Computed values

Within MVS, Fe3Co4 (I4/mmm) is found to have a net moment of 2.29 μB/atom. Within r²SCAN, trigonal CN₃Nb₃Ti (P3m1) ((0001) plane strained biaxially by +1.6%, remaining dimensions unchanged) is found to have a density of states within about 0.2 eV of the Fermi level of 0.441 states/eV per atom, an energy relative to the unstrained cell of 9.414 meV/atom and a mean in-plane stress, positive in tension of 8.742 GPa. Within HSE, AuPd2In2 (I4mm) (on the lattice of AuCu2In2) is found to have a computed band gap of 0.00 eV. tetragonal LuMn₂Sn₂ (I4/mmm) was studied in PET-OMat-S (machine-learned potential) (remark: not the ground state; without LO-TO splitting), where its top optical phonon equals 238 cm-1. orthorhombic BaMn₂N₃ (Cmcm) was studied in r²SCAN, where its lattice constant a equals 7.693 Å, its lattice constant b equals 9.957 Å, its lattice constant c equals 4.715 Å, its density equals 5.319 g/cm³ and its mean distance to the nearest neighbour equals 1.997 Å. Within SCAN, cubic CdMg₂Ni (Fm3̄m) (using the Mg₂NiCu cell parameters) is found to have a density of states within about 0.2 eV of the Fermi level of 0.332 states/eV per atom, a mean Fermi velocity of 9.395 10⁵ m/s and a largest spin moment on one atom of 0.000 μB. tetragonal BiCrPt₆ (P4/mmm) was studied in GGA-PBEsol, where its energy of formation equals -0.09 eV/atom. tetragonal BrCdCl₂Cs (P4/mmm) was studied in evGW@r2SCAN, where its computed smallest direct gap equals 4.813 eV. Within PET-OMat-S (machine-learned potential), tetragonal Ru₄Ta₅W (P4/mmm) (remark: doubtful: the cell is unstable against strain in DFT) is found to have a bulk modulus of 246 GPa. Within GGA-PBEsol, trigonal Co₆Ge₄Ir (P3m1) is found to have an energy of formation of -0.10 eV/atom. Nb3CoNi2Si3 (P3m1) (+0.5% biaxial strain in the (0001) plane) was studied in r²SCAN, where its energy relative to the unstrained cell equals 0.528 meV/atom and its mean in-plane stress, positive in tension equals 1.354 GPa. Within r²SCAN, Sr2Bi2O7 (Imma) (remark: doubtful) is found to have a hole mass (harmonic mean over directions) of 1.973 m_e. Within GGA-PBEsol, orthorhombic Al₅Pd₃Ru₃Sn (Cmm2) (under biaxial strain of +1% in the (001) plane) is found to have a density of states within about 0.4 eV of the Fermi level of 0.249 states/eV per atom, an energy relative to the unstrained cell of 2.805 meV/atom and a mean in-plane stress, positive in tension of 3.220 GPa. Within TASK, rhombohedral Hf₃NbS₈ (R3̄m) is found to have a density of states within about 0.4 eV of the Fermi level of 0.313 states/eV per atom. Within r²SCAN, VB3 (R-3m) (-0.8% uniaxial strain along [1-100]) is found to have a lattice constant c of 25.01 Å, a density of 4.482 g/cm³, a mean distance to the nearest neighbour of 1.818 Å, a shortest distance from B to its first shell of neighbours of 1.685 Å, a longest distance from B to its first shell of neighbours of 2.148 Å and a mean transverse strain of 0.112 %. trigonal C₃Hf₅Nb (P31m) was studied in r²SCAN, where its lattice constant a equals 5.631 Å, its lattice constant c equals 5.241 Å, its density equals 11.79 g/cm³ and its mean distance to the nearest neighbour equals 2.245 Å. PuPd2Si2 (I4/mmm) was studied in r2SCAN+SOC, where its density of states within about 0.4 eV of the Fermi level equals 0.977 states/eV per atom, its largest spin moment on one atom equals 4.815 μB and its largest orbital moment on one atom, in size equals 1.689 μB. Within HSE, SC16 AsGa (+1% [110] uniaxial strain) is found to have an energy relative to the unstrained cell of 0.795 meV/atom and a uniaxial stress, positive in tension of 1.155 GPa. Within MS1, orthorhombic BiGa₂O₈Sb (Immm) is found to have an energy of formation of -1.46 eV/atom. monoclinic Li₅Pt (C2/m) (using the PtAu₅ cell parameters) was studied in optPBE-vdW, where its density of states within about 0.2 eV of the Fermi level equals 0.395 states/eV per atom. orthorhombic MgMn₃Ni₃Sc₅ (Imm2) was studied in r²SCAN, where its net moment equals 0.90 μB/atom. Within GGA-PBEsol, tetragonal Cu₄MoPt₅ (P4/mmm) (under biaxial strain of +1% in the (001) plane) is found to have a volume of 13.7 Å³/atom. Within HSE, tetragonal H₄IInNa₂O₄ (P4/nmm) is found to have a density of 3.329 g/cm³, a mean distance to the nearest neighbour of 1.450 Å, a lattice constant a of 8.068 Å, a lattice constant c of 5.453 Å and a mean distance from the I site to its 4 nearest neighbours of 2.614 Å. Sr2N (R-3m) (on the lattice of Ca2N) was studied in r2SCAN+D3(BJ), where its lowest optical phonon at the zone centre (negative if imaginary) equals 117.4 cm⁻¹. Within PET-OMat-S (machine-learned potential), tetragonal LaLuSb₂ (P4/mmm) is found to have an elastic constant C44 of 17.36 GPa, a Poisson's ratio (Hill average) of 0.277, a longitudinal speed of sound in a polycrystal of 3.575 km/s, a transverse speed of sound in a polycrystal of 1.985 km/s and an elastic Debye temperature of 207.6 K. orthorhombic AuGa₄PdTi₂ (Amm2) was studied in r²SCAN, where its volume equals 16.1 Å³/atom. orthorhombic ClH₃Si (Cmc2₁) was studied in AFQMC, where its cohesive energy equals 3.029 eV/atom. Within r²SCAN, Ti2AlC MAX phase (P63/mmc) (+1.5% biaxial strain in the (10-10) plane) is found to have a volume of 14.2 Å³/atom. Within r²SCAN, hexagonal AlTiZn (P6₃/mmc) (+2% uniaxial deformation along [11̄00], cell otherwise fixed) (remark: doubtful) is found to have a density of states within about 0.2 eV of the Fermi level of 0.482 states/eV per atom. Within HSE, orthorhombic NbV₂W₉ (Immm) ([010], [001] shear strain component = +5.4%) is found to have a density of states within about 0.4 eV of the Fermi level of 0.352 states/eV per atom, an energy relative to the unstrained cell of 16.05 meV/atom and a shear stress of 5.971 GPa. Within N12, tetragonal Co₃Fe₄Ni (I4/mmm) is found to have a net moment of 2.00 μB/atom. Mg2IrRhZn4 (Amm2) was studied in HSE, where its energy of formation equals -0.31 eV/atom.